Task: estimate the PBE+U result for orthorhombic Pb<sub>2</sub>Pd<sub>3</sub>Gd<sub>2</sub> [#55].
Answer: largest spin moment on one atom 6.940 μB

Q: What does GGA-PBEsol give for trigonal FeLuKCl<sub>6</sub> [#149]?
A: The largest spin moment on one atom is 3.482 μB.

Task: estimate the HSE result for Sr3RuFe2O9 [P-3m1] (-1% biaxial strain in the (11-20) plane).
Answer: largest spin moment on one atom 3.939 μB

Task: estimate the HSE result for MgAu2CoC [P4/mmm].
Answer: largest spin moment on one atom 1.869 μB, Poisson's ratio (Hill average) 0.366, longitudinal speed of sound in a polycrystal 3.952 km/s, transverse speed of sound in a polycrystal 1.815 km/s and elastic Debye temperature 248.5 K

Task: estimate the GGA-PBEsol result for Rb4RuO4 [C2/m].
Answer: largest spin moment on one atom 0.912 μB

Task: estimate the HSE result for tetragonal ordered Sr<sub>0.5</sub>Ca<sub>0.5</sub>RuO<sub>3</sub> [#123] (in the SrCaSn<sub>2</sub>O<sub>6</sub> lattice).
Answer: largest spin moment on one atom 1.656 μB

Task: estimate the MS0 result for tetragonal TlMoOF<sub>2</sub> [#123] (remark: doubtful).
Answer: largest spin moment on one atom 0.913 μB

Q: What does GGA-PBEsol give for a sheet of TiCl3 (+1% uniaxial strain along a shortest lattice vector)?
A: The largest spin moment on one atom is 0.000 μB.

Q: What does HSEsol give for MnCrF5 [C2/c]?
A: The largest spin moment on one atom is 4.651 μB.

Q: What does HSE give for Ni2SbPO8 [Imm2]?
A: The largest spin moment on one atom is 1.292 μB.

Task: estimate the rVV10 result for trigonal manganese perrhenate [#164] (+0.5% isotropic strain within the (0001) plane) (remark: not the ground state).
Answer: largest spin moment on one atom 4.158 μB, energy relative to the unstrained cell 0.145 meV/atom and mean in-plane stress, positive in tension 0.291 GPa

Q: What does HSEsol give for hexagonal tricobalt nitride?
A: The largest spin moment on one atom is 1.466 μB.